Crystal; Symmetry; System; lab value; Functional; Remark; Result
Hf3TiC4; Cmmm; Nb substituting for Hf (site 2 of 2), 16.7% Nb; -; optB88-vdW; -; electronic DOS in a window of about ±0.4 eV centered on the Fermi energy 0.181 states/eV per atom
TiBrCl; P4/nmm; -; -; vdW-DF-C09; -; "hole conductivity effective mass (directional harmonic mean) 1.726 m0; highest spin moment of any atom 1.863 μB"
FeNi3B4; Amm2; (010) surface, 7.1 Å film; -; r2SCAN; -; "electronic DOS in a window of about ±0.2 eV centered on the Fermi energy 0.350 states/eV per atom; spin polarisation near the Fermi level 9.76 %; highest spin moment of any atom 2.149 μB"
(11-20) Ti3NbCN3 surface; R3m; 4.5 Å thick film; -; r2SCAN; doubtful: it includes the strain energy of another functional's geometry; surface formation energy 3.1 J m⁻²
TaAs; I41md; (110) surface, 4.9 Å film; -; HSE06; -; electron work function 4.6 eV
(11-20) hexagonal CdS surface; -; 8.3 Å thick film; CdS (P63mc): ionisation energy = 7.21 eV; PBEsol+D3(BJ); -; IP 6.1 eV
Cu7Ni; Fm-3m; neutral copper vacancy defect (next to 12 Cu), supercell size: 32 atoms; -; PBEsol; -; electronic DOS in a window of about ±0.4 eV centered on the Fermi energy 0.388 states/eV per atom
CaPbZrTiO6; Pm; -; -; r2SCAN; doubtful: it includes the strain energy of another functional's geometry; E_f -3.1 eV/atom